With MACE-MPA-0 (machine-learned potential), we obtain for Nb2TiCaO8 (space group I-4m2) (remark: without LO-TO splitting) a highest zone-center phonon of 897 cm⁻¹.